First-principles data

PBEsol+DMFT predicts that CuZnGa2In2O8 (Pm, No. 6) (+2% strain along the [010] axis, no transverse cell relaxation) has a largest long-lived d-shell local moment in the paramagnetic state of 0.932 μ_B and a largest instantaneous d-shell moment m_inst of 0.969 μ_B.
PBEsol+DMFT gives nickel dioxide (Fm-3m, No. 225) a largest long-lived d-shell local moment in the paramagnetic state of 0.589 μ_B, a largest instantaneous d-shell moment m_inst of 1.546 μ_B and an effective mass enhancement of 1.558.
PBEsol+DMFT predicts that manganese monosilicide (Pm-3m, No. 221) has a largest long-lived d-shell local moment in the paramagnetic state of 0.383 μ_B, a largest instantaneous d-shell moment m_inst of 1.850 μ_B and an effective mass enhancement of 1.432.
PBEsol+DMFT predicts that Al4NiCoPt2 (P4mm, No. 99) has a largest long-lived d-shell local moment in the paramagnetic state of 0.203 μ_B, a largest instantaneous d-shell moment m_inst of 1.323 μ_B and an effective mass enhancement of 1.159.
PBEsol+DMFT gives hcp Rh (P63/mmc) a largest long-lived d-shell local moment in the paramagnetic state of 0.159 μ_B, a largest instantaneous d-shell moment m_inst of 1.334 μ_B and an effective mass enhancement of 1.250.
PBEsol+DMFT gives ZnPd3O6 (Cmmm, No. 65) ([010] axis strained uniaxially by -1%) a largest long-lived d-shell local moment in the paramagnetic state of 0.000 μ_B and a largest instantaneous d-shell moment m_inst of 0.879 μ_B.
PBEsol+DMFT predicts that IrNiSi (P4/nmm) has a largest long-lived d-shell local moment in the paramagnetic state of 0.084 μ_B, a largest instantaneous d-shell moment m_inst of 0.985 μ_B and an effective mass enhancement of 1.149.
PBEsol+DMFT gives RhK3ClF5 (Cm, No. 8) a largest long-lived d-shell local moment in the paramagnetic state of 0.000 μ_B and a largest instantaneous d-shell moment m_inst of 0.864 μ_B.
PBEsol+DMFT gives In3PtPd2Ti3 (P-62m, No. 189) a largest long-lived d-shell local moment in the paramagnetic state of 0.443 μ_B, a largest instantaneous d-shell moment m_inst of 1.687 μ_B and an effective mass enhancement of 1.490.
PBEsol+DMFT predicts that V4ZrC4 (I4/m) has a largest long-lived d-shell local moment in the paramagnetic state of 0.111 μ_B, a largest instantaneous d-shell moment m_inst of 1.733 μ_B and an effective mass enhancement of 1.159.
PBEsol+DMFT predicts that In5CoFe4 (P4/mmm, No. 123) has a largest long-lived d-shell local moment in the paramagnetic state of 1.571 μ_B, a largest instantaneous d-shell moment m_inst of 2.178 μ_B and an effective mass enhancement of 3.220.
PBEsol+DMFT predicts that PtRhCr2 (Cmmm, No. 65) (keeping the V2RhPt lattice) has a largest long-lived d-shell local moment in the paramagnetic state of 2.364 μ_B and a largest instantaneous d-shell moment m_inst of 3.022 μ_B.
PBEsol+DMFT gives NiRhCo6 (Pmm2, No. 25) a largest long-lived d-shell local moment in the paramagnetic state of 0.852 μ_B, a largest instantaneous d-shell moment m_inst of 1.648 μ_B and an effective mass enhancement of 2.159.
PBEsol+DMFT gives Sn2NbS3Se3 (R3, No. 146) a largest long-lived d-shell local moment in the paramagnetic state of 0.146 μ_B, a largest instantaneous d-shell moment m_inst of 1.669 μ_B and an effective mass enhancement of 1.062.
PBEsol+DMFT predicts that cubic Mn7LaO12 has a largest long-lived d-shell local moment in the paramagnetic state of 3.955 μ_B and a largest instantaneous d-shell moment m_inst of 4.033 μ_B.
PBEsol+DMFT gives NiMn3Fe12 (Pm-3m, No. 221) a largest long-lived d-shell local moment in the paramagnetic state of 3.023 μ_B and a largest instantaneous d-shell moment m_inst of 3.345 μ_B.
PBEsol+DMFT predicts that Al3Co2 (I4/mmm, No. 139) (external pressure of 3 GPa) has a largest long-lived d-shell local moment in the paramagnetic state of 0.293 μ_B, a largest instantaneous d-shell moment m_inst of 1.327 μ_B and an effective mass enhancement of 1.599.
PBEsol+DMFT predicts that CoNb3 (P4/mmm, No. 123) (keeping the Nb3Ru lattice) has a largest long-lived d-shell local moment in the paramagnetic state of 0.730 μ_B, a largest instantaneous d-shell moment m_inst of 1.751 μ_B and an effective mass enhancement of 1.815.
PBEsol+DMFT predicts that TiSeTe (P21/m, No. 11) has a largest long-lived d-shell local moment in the paramagnetic state of 0.092 μ_B, a largest instantaneous d-shell moment m_inst of 1.509 μ_B and an effective mass enhancement of 1.128.
PBEsol+DMFT predicts that Co6WTa (Pmm2, No. 25) ((001) biaxial strain, ε = +2%) has a largest long-lived d-shell local moment in the paramagnetic state of 0.413 μ_B, a largest instantaneous d-shell moment m_inst of 1.485 μ_B and an effective mass enhancement of 1.587.
PBEsol+DMFT predicts that H2V2O5 (C2/m, No. 12) (+2.4% equibiaxial strain in (001), other strain components zero) has a largest long-lived d-shell local moment in the paramagnetic state of 0.937 μ_B, a largest instantaneous d-shell moment m_inst of 1.567 μ_B and an effective mass enhancement of 5.118.
PBEsol+DMFT predicts that In2Pd4LaMg (R-3m, No. 166) has a largest long-lived d-shell local moment in the paramagnetic state of 0.012 μ_B, a largest instantaneous d-shell moment m_inst of 0.664 μ_B and an effective mass enhancement of 1.007.
PBEsol+DMFT gives Ni4Co3Hf2 (C2/m, No. 12) ((010) biaxial strain, ε = -2.4%) a largest long-lived d-shell local moment in the paramagnetic state of 0.484 μ_B, a largest instantaneous d-shell moment m_inst of 1.499 μ_B and an effective mass enhancement of 1.685.
PBEsol+DMFT gives Pd6MnZr (P4/mmm, No. 123) a largest long-lived d-shell local moment in the paramagnetic state of 4.085 μ_B and a largest instantaneous d-shell moment m_inst of 4.164 μ_B.